DFT results

Calculations on monoclinic Cu5Pt (space group P2/m, No. 10) with MACE-MPA-0 (machine-learned potential) yield a formation energy of -0.07 eV per atom. Calculations on Nb2CSi (space group R-3m) with PET-MAD-S 1.6 (machine-learned potential) yield a formation energy of -0.52 eV per atom.